{"formula": "wurtzite Al0.67Sc0.33N with La on 16.7% of the cation sites", "case": "(0001) film at 0% biaxial strain, one quasi-random Al24Sc16La8N48 cell, uniform polarization reversal through the layered hexagonal structure", "xc": "r2SCAN+rVV10", "remark": "not checked against measurements", "ferroelectric switching energy barrier [meV per formula unit]": 254.2, "relative energy of the reversed state (initial state = 0, dopants not redistributed) [meV per formula unit]": 3.1, "spontaneous polarization Ps (half the switched charge along c) [μC/cm²]": 95.4}
{"formula": "Pca21-phase ZrO2 in which Ce fills adjacent cation planes normal to b in turn, on 12.5% of the cation sites", "case": "stress-free, Zr28Ce4O64 cell, lowest unconstrained path found for polarization reversal in 32 formula units", "xc": "DFT-LDA", "remark": "not checked against measurements", "ferroelectric switching energy barrier [meV per formula unit]": 8.8}
{"formula": "HfO2 with vanadium on 12.5% of its cation sites and charge-compensating vacancies on 3.12% of its cation sites, in the polar orthorhombic Pca2_1 phase", "case": "stress-free, one quasi-random Hf27V4O64 cell, uniform polarization reversal with the polar and spacer layers swapping roles", "xc": "DFT (PBEsol)", "remark": "not checked against measurements", "ferroelectric switching energy barrier [meV per formula unit]": 59.4, "relative energy of the reversed state (initial state = 0, dopants not redistributed) [meV per formula unit]": 21.7, "spontaneous polarization Ps (half the switched charge along c) [μC/cm²]": 45.1}
{"formula": "polar orthorhombic (Pca21) HfO2", "case": "(011) film at 0% biaxial strain, lowest unconstrained path found for polarization reversal in 32 formula units", "xc": "HSE06 on r2SCAN+rVV10 geometries", "remark": "not checked against measurements", "ferroelectric switching energy barrier [meV per formula unit]": 53.5}
{"formula": "polar orthorhombic (Pca21) Hf0.5Zr0.5O2 with Ce on 6.25% of the cation sites", "case": "(001) film at -3% biaxial strain, one quasi-random Hf15Zr15Ce2O64 cell, lowest unconstrained path found for polarization reversal in 32 formula units", "xc": "DFT (PBEsol)", "remark": "not checked against measurements; the path passes a structure below both polar states", "ferroelectric switching energy barrier [meV per formula unit]": 31.2}
{"formula": "wurtzite AlN with Zn on 12.5% of the cation sites and Zr on 12.5% of the cation sites", "case": "stress-free, one quasi-random Al36Zn6Zr6N48 cell, uniform polarization reversal through the layered hexagonal structure", "xc": "HSE06 on r2SCAN+rVV10 geometries", "remark": "not checked against measurements", "ferroelectric switching energy barrier [meV per formula unit]": 165.5}
{"formula": "polar orthorhombic ZrO2 (space group Pca2_1) with 12.5% of the cations replaced by Sc and 12.5% by Nb", "case": "stress-free, one quasi-random Zr24Sc4Nb4O64 cell, uniform polarization reversal through the tetragonal structure", "xc": "DFT (PBEsol)", "remark": "not checked against measurements", "ferroelectric switching energy barrier [meV per formula unit]": 40.1, "relative energy of the reversed state (initial state = 0, dopants not redistributed) [meV per formula unit]": -0.5, "spontaneous polarization Ps (half the switched charge along c) [μC/cm²]": 55.3}
{"formula": "Ti-doped polar orthorhombic Hf0.5Zr0.5O2 (Pca2₁) with Ti on 6.25% of cation sites", "case": "(111) film at -3% biaxial strain, one quasi-random Hf15Zr15Ti2O64 cell, lowest unconstrained path found for polarization reversal in 32 formula units", "xc": "r2SCAN+rVV10", "remark": "not checked against measurements; the path passes a structure below both polar states", "ferroelectric switching energy barrier [meV per formula unit]": 15.3}
{"formula": "wurtzite Ga0.75Sc0.25N with In on 2.08% of the cation sites", "case": "stress-free, one quasi-random Ga35Sc12InN48 cell, lowest unconstrained path found for polarization reversal in 48 formula units", "xc": "DFT (PBEsol)", "remark": "not checked against measurements", "ferroelectric switching energy barrier [meV per formula unit]": 88.5}
{"formula": "wurtzite Al0.67Sc0.33N with Be on 8.33% of the cation sites and O on 8.33% of the anion sites", "case": "stress-free, one quasi-random Al28Sc16Be4N44O4 cell, uniform polarization reversal through the layered hexagonal structure", "xc": "r2SCAN+rVV10", "remark": "not checked against measurements", "ferroelectric switching energy barrier [meV per formula unit]": 90.9, "relative energy of the reversed state (initial state = 0, dopants not redistributed) [meV per formula unit]": 4.7, "spontaneous polarization Ps (half the switched charge along c) [μC/cm²]": 103.4}
{"formula": "Si-doped polar orthorhombic (Pca2_1) Hf0.5Zr0.5O2 with Si on 6.25% of the cation sites and uncompensated vacancies on 3.12% of the O sites", "case": "stress-free, one quasi-random Hf15Zr15Si2O62 cell, uniform polarization reversal through the tetragonal structure", "xc": "DFT-LDA", "remark": "not checked against measurements; the polar phase is strongly distorted", "ferroelectric switching energy barrier [meV per formula unit]": 56.8, "relative energy of the reversed state (initial state = 0, dopants not redistributed) [meV per formula unit]": 55.1, "spontaneous polarization Ps (half the switched charge along c) [μC/cm²]": 43.1}
{"formula": "polar orthorhombic (space group No. 29) HfO2 co-substituted with Al (6.25% of cation sites) and Ti (3.12% of cation sites) plus compensating O-site vacancies (1.56% of O sites)", "case": "stress-free, one quasi-random Hf29Al2TiO63 cell, uniform polarization reversal through the tetragonal structure", "xc": "HSE06 on r2SCAN+rVV10 geometries", "remark": "not checked against measurements; the tetragonal structure is distorted", "ferroelectric switching energy barrier [meV per formula unit]": 66.1}
{"formula": "Lu-substituted wurtzite GaN (8.33% cation-site substitution)", "case": "stress-free, one quasi-random Ga44Lu4N48 cell, uniform polarization reversal through the layered hexagonal structure", "xc": "r2SCAN+rVV10", "remark": "not checked against measurements", "ferroelectric switching energy barrier [meV per formula unit]": 415.9, "relative energy of the reversed state (initial state = 0, dopants not redistributed) [meV per formula unit]": 0.1, "spontaneous polarization Ps (half the switched charge along c) [μC/cm²]": 128.7}
{"formula": "wurtzite GaN alloyed with Mg and Nb at 33.3% and 16.7% of the cation sites, respectively", "case": "stress-free, one quasi-random Ga24Mg16Nb8N48 cell, lowest unconstrained path found for polarization reversal in 48 formula units", "xc": "DFT (PBEsol)", "remark": "not checked against measurements", "ferroelectric switching energy barrier [meV per formula unit]": 53.1}
{"formula": "wurtzite AlN alloyed with Zn and Si at 16.7% and 16.7% of the cation sites, respectively", "case": "stress-free, one quasi-random Al32Zn8Si8N48 cell, lowest unconstrained path found for polarization reversal in 48 formula units", "xc": "HSE06 on r2SCAN+rVV10 geometries", "remark": "not checked against measurements", "ferroelectric switching energy barrier [meV per formula unit]": 90.3}
{"formula": "Ti-doped polar orthorhombic ZrO2 (Pca2₁) with Ti on 6.25% of cation sites", "case": "(001) film at +3% biaxial strain, one quasi-random Zr30Ti2O64 cell, uniform polarization reversal with oxygen crossing the cation planes, through Pbcm", "xc": "DFT (PBEsol)", "remark": "not checked against measurements", "ferroelectric switching energy barrier [meV per formula unit]": 153.8, "relative energy of the reversed state (initial state = 0, dopants not redistributed) [meV per formula unit]": 0.2, "spontaneous polarization Ps (half the switched charge along c) [μC/cm²]": 78.0}
{"formula": "polar orthorhombic (Pca21) HfO2 with Mg on 3.12% of the cation sites and compensating vacancies on 1.56% of the O sites", "case": "(111) film at +1% biaxial strain, one quasi-random Hf31MgO63 cell, uniform polarization reversal through the tetragonal structure", "xc": "r2SCAN+rVV10", "remark": "not checked against measurements; the tetragonal structure is distorted", "ferroelectric switching energy barrier [meV per formula unit]": 63.4, "relative energy of the reversed state (initial state = 0, dopants not redistributed) [meV per formula unit]": 8.3, "spontaneous polarization Ps (half the switched charge along c) [μC/cm²]": 47.9, "out-of-plane spontaneous polarisation [μC/cm²]": 27.6}
{"formula": "polar orthorhombic (space group No. 29) ZrO2 co-substituted with La (6.25% of cation sites) and Al (6.25% of cation sites) plus compensating O-site vacancies (3.12% of O sites)", "case": "stress-free, one quasi-random Zr28La2Al2O62 cell, uniform polarization reversal with the polar and spacer layers swapping roles", "xc": "r2SCAN meta-GGA", "remark": "not checked against measurements; the polar phase is strongly distorted; includes an atom's hop to another site", "ferroelectric switching energy barrier [meV per formula unit]": 30.7, "relative energy of the reversed state (initial state = 0, dopants not redistributed) [meV per formula unit]": 26.9, "spontaneous polarization Ps (half the switched charge along c) [μC/cm²]": 40.4}
{"formula": "polar Pca2₁ ZrO2 containing Y on 6.25% of cation sites together with compensating O-site vacancies on 1.56% of O sites", "case": "(001) film at +3% biaxial strain, one quasi-random Zr30Y2O63 cell, lowest unconstrained path found for polarization reversal in 32 formula units", "xc": "r2SCAN+rVV10", "remark": "not checked against measurements; the path passes a structure below both polar states; its saddle is one of uniform reversal", "ferroelectric switching energy barrier [meV per formula unit]": 15.4}
{"formula": "Ti-substituted wurtzite GaN (cation-site fraction 18.8%) with compensating cation vacancies (cation-site fraction 6.25%)", "case": "stress-free, one quasi-random Ga36Ti9N48 cell, uniform polarization reversal through the layered hexagonal structure", "xc": "HSE06 on r2SCAN+rVV10 geometries", "remark": "not checked against measurements", "ferroelectric switching energy barrier [meV per formula unit]": 288.0}
{"formula": "anion-doped polar o-HfO2 with 6.25% of the anion sites occupied by N and 3.12% of the O sites vacant as charge compensation", "case": "stress-free, Hf32O58N4 cell, uniform polarization reversal through the tetragonal structure", "xc": "DFT (PBEsol)", "remark": "not checked against measurements; the tetragonal structure is distorted", "ferroelectric switching energy barrier [meV per formula unit]": 32.1, "relative energy of the reversed state (initial state = 0, dopants not redistributed) [meV per formula unit]": 8.1, "spontaneous polarization Ps (half the switched charge along c) [μC/cm²]": 42.4}
{"formula": "polar orthorhombic (Pca21) ZrO2 with Y on 6.25% of the cation sites, Si on 3.12% of the cation sites and compensating vacancies on 1.56% of the O sites", "case": "stress-free, one quasi-random Zr29Y2SiO63 cell, uniform polarization reversal with oxygen crossing the cation planes, through Pbcm", "xc": "DFT-LDA", "remark": "not checked against measurements", "ferroelectric switching energy barrier [meV per formula unit]": 119.2, "relative energy of the reversed state (initial state = 0, dopants not redistributed) [meV per formula unit]": 9.6, "spontaneous polarization Ps (half the switched charge along c) [μC/cm²]": 71.8}
{"formula": "polar Pca2₁ HfO2 containing Al on 6.25% of cation sites together with compensating O-site vacancies on 1.56% of O sites", "case": "(001) film at -2% biaxial strain, one quasi-random Hf30Al2O63 cell, uniform polarization reversal with the polar and spacer layers swapping roles", "xc": "r2SCAN+rVV10", "remark": "not checked against measurements", "ferroelectric switching energy barrier [meV per formula unit]": 67.6, "relative energy of the reversed state (initial state = 0, dopants not redistributed) [meV per formula unit]": 31.7, "spontaneous polarization Ps (half the switched charge along c) [μC/cm²]": 51.3}
{"formula": "wurtzite AlN with Zn on 8.33% of the cation sites and Si on 8.33% of the cation sites", "case": "(0001) film at -1% biaxial strain, one quasi-random Al40Zn4Si4N48 cell, uniform polarization reversal through the layered hexagonal structure", "xc": "r2SCAN+rVV10", "remark": "not checked against measurements", "ferroelectric switching energy barrier [meV per formula unit]": 532.0, "relative energy of the reversed state (initial state = 0, dopants not redistributed) [meV per formula unit]": 0.7, "spontaneous polarization Ps (half the switched charge along c) [μC/cm²]": 141.2}